Calculated properties

β-PbF2(111), reaction Pb* + 2 F* + 2 PMe3(g) → Pb vacancy + PbF2(PMe3)2(g) at a top Pb atom (originally bonded to 7 F), 1.35 nm² cell by r²SCAN+rVV10 (remark: not checked against measurements; the vacancy's form may be peculiar to r2SCAN+rVV10) => overall reaction energy per removed atom 1.19 eV
zircon-type hafnium(IV) silicate, substitutional N on the O site by G0W0@r²SCAN + r²SCAN relaxation energies (remark: an unsure finite-size correction; the carriers may be the host's own; a charge may not be stable; the host's gap may be too narrow; not converged with the cell's size; not checked against measurements) => (+5/+4) level relative to the valence band maximum 0.52 eV
arsenic vacancy (V_As) close to the interface of indium-terminated InAs(001) with HfO₂, d = 1.9 Å from interface 1 on the InAs side, upper InAs (001) face with cation termination contacting HfO₂, 4×In coordination by HISS (remark: one site in one model; one charge is only metastable; includes a wider rearrangement of the stack; not converged with the cell's size; the same calculation in HSE06 missed its lab check) => +1/-1 CTL relative to the InAs VBM 0.85 eV, 0/-1 CTL relative to the InAs VBM 0.73 eV, -1/-2 CTL relative to the InAs VBM 1.38 eV, -1/-3 CTL relative to the InAs VBM 1.26 eV, -2/-3 CTL relative to the InAs VBM 1.14 eV, -3/-4 CTL relative to the InAs VBM 2.30 eV
BaZrO3 (Pm-3m), cubic perovskite structure, in tension along [100], other stresses relaxed by r²SCAN => lowest phonon frequency at 2.5% tensile strain (small-supercell wavevectors, translational modes excluded, negative if imaginary) 1.35 THz
hydroxylated α-Al₂O₃(0001) with 15.3 bridging OH/nm², reaction O-H* + Co(iPr-amd)2 → O-Co(iPr-amd)* + HiPr-amd (first ligand exchange; iPr-amd = N,N'-diisopropylacetamidinato), 1.37 nm² surface cell by r²SCAN+rVV10 (remark: crowded by its periodic images) => Bader partial charge of the reacting oxygen atom at the transition state -1.52 e, Bader partial charge of the reacting hydrogen atom at the transition state 0.57 e, Bader partial charge of the reacting cobalt atom at the transition state 1.29 e
rutile TiO2 (P42/mnm), Os on Ti's site, charge 0, spin 1, about D2h symmetry, nucleus: O with 1 Os at 1.95 Å and 2 Ti at 2.00 Å, 1.95 Å from the atom with the most spin, mean of 2 alike by DD-PBE0 on HSE06 geometries => ¹⁷O isotropic hyperfine coupling constant 0.42 MHz, anisotropic ¹⁷O hyperfine coupling constant b (A∥ = a + 2b) 4.23 MHz, ¹⁷O nuclear quadrupole coupling e²Qq/h -3.23 MHz, spin density integrated over the atom's Voronoi cell 0.117 electrons
gas-phase dissociative ionization e⁻ + CoCp(NMe3) → Co(NMe3) + Cp⁺ + 2 e⁻ by PBE0-D3(BJ)//ωB97X-D3(BJ) (remark: not checked against measurements) => 0 K thermochemical threshold energy 11.62 eV
Al₀.₂₅Ga₀.₇₅N coherently grown on (0001)-oriented GaN, N atom (bonded to 4 Ga at 1.93 to 1.97 Å; 3.2 Å from the defect's centre; 6.2 Å into the GaN from the interface at the N face (000-1) of GaN) at an N vacancy (charge +1; 6.2 Å into the GaN from the interface at the N face (000-1) of GaN) in a stack by r²SCAN ΔSCF on HSE06 geometries (remark: atoms' shifts narrowly missed their lab check; one small model of the interface; the alloy is an ordered stand-in) => N 1s chemical shift relative to the same atom in the absence of the defect 0.38 eV
Nb_Hf in the Mo(110)–m-HfO₂(010)–Mo(110) capacitor stack, 2.4 Å from the terminating plane of the electrode at interface 1, local bonding 1 Mo + 5 O, density per area 9.4×10¹³ cm⁻² by HSE06 (remark: one site in one model; includes another atom's leaving its site; only its sign was checked against measurements) => ΔΦe, positive for increasing effective work function 0.06 eV
HI adsorbed on Rh(111) precovered with 1.9 (EtCp) per nm², 1.57 nm² cell by rev-vdW-DF2 => d(I_ads–Rh_surf), shortest 2.66 angstrom, d(I–H) in the adsorbate 1.70 angstrom
the gas-phase oxidative addition Rh(CH2CHCH2)(CO)2 + CH4 → RhH(CH2CHCH2)(CH3)(CO)2 by ωB97X-D3(BJ) => ΔS‡(298 K, 1 bar) relative to separated reactants on the singlet surface -132.4 J/(mol K), ΔZPVE from the separated reactants to the singlet TS -1.8 kJ mol⁻¹
polar orthorhombic (Pca21) ZrO2, (011) film at +3% biaxial strain, uniform polarization reversal through the tetragonal structure by r²SCAN+rVV10 (remark: this method missed its lab check; the tetragonal structure is distorted; real films switch at far lower fields) => intrinsic Ec from the steepest slope of the path (forward) 8.8 MV/cm, intrinsic Ec from the steepest slope of the path (backward) 8.8 MV/cm